Simulation summary

We ran DFT-PBEsol on Hg$_2$SSe$_3$Zn$_2$ (No. 156) and found that its G$_H$ is 19.55 GPa, its E$_{Hill}$ is 52.79 GPa, its elastic stiffness c11 is 82.01 GPa, its elastic stiffness c12 is 46.80 GPa, its elastic stiffness c13 is 40.88 GPa and its elastic stiffness c33 is 110.0 GPa.
When AgAl$_4$NiRu$_2$ (No. 99) is calculated with PET-OMat-S (machine-learned potential), the G$_H$ is 65.09 GPa, the E$_{Hill}$ is 169.2 GPa, the elastic stiffness c11 is 234.9 GPa, the elastic stiffness c12 is 104.1 GPa, the elastic stiffness c13 is 116.8 GPa and the elastic stiffness c33 is 149.8 GPa.
We ran PET-OMat-S (machine-learned potential) on FePtBi6 (C2/m) and found that its G$_H$ is 26.87 GPa, its E$_{Hill}$ is 68.27 GPa, its ν$_H$ is 0.270, its isotropic aggregate V$_P$ is 2.821 km s⁻¹, its v$_t$ (polycrystal) is 1.583 km s⁻¹ and its Debye temperature from elastic wave velocities is 170.4 K.
We ran rVV10 on C$_6$H$_6$Ga$_2$F$_2$O$_4$ (No. 2) and found that its G$_H$ is 10.09 GPa, its E$_{Hill}$ is 26.43 GPa and its ν$_H$ is 0.309.